Simulation summary

r²SCAN run on InSb (F-43m), in shear on (111) along [1-10], other stresses relaxed finished: separation of the indium–antimony neighbours most extended by the load when sheared to 17.5% strain = 2.869 Å, separation of the indium–antimony neighbours most extended by the load when sheared to 21% strain = 2.881 Å, separation of the indium–antimony neighbours most extended by the load when sheared to 24.5% strain = 2.894 Å, separation of the indium–antimony neighbours most extended by the load when sheared to 28% strain = 2.906 Å, separation of the indium–antimony neighbours most extended by the load when sheared to 31.5% strain = 2.917 Å, separation of the indium–antimony neighbours most extended by the load when sheared to 35% strain = 2.927 Å